First-principles data

1. hydroxylated monoclinic HfO<sub>2</sub>(-111) slab with a terminal OH density of 2.3 nm⁻² and a bridging OH density of 2.3 nm⁻², reaction [C6H6N]* + Hf(NMe2)4 → NMe2* + [C6H6N]Hf(NMe2)3 (Hf(NMe2)4 = tetrakis(dimethylamido)hafnium) at a full inhibitor layer of aniline (bound by aniline + OH* → C6H6N* + H2O; 4.6 per nm²), 1.31 nm² supercell, gas pressure 10 Pa: transition-state theory on optB88-vdW//r²SCAN+rVV10 (remark: not checked against measurements; from a constrained structure, not a true saddle; the final products' energy is unknown; with estimated vibrations) log10 of the net rate per site in s⁻¹, ignoring competing reactions (150 °C) -94.2, log10 of the net rate per site in s⁻¹, ignoring competing reactions (250 °C) -77.9, log10 of the net rate per site in s⁻¹, ignoring competing reactions (350 °C) -66.7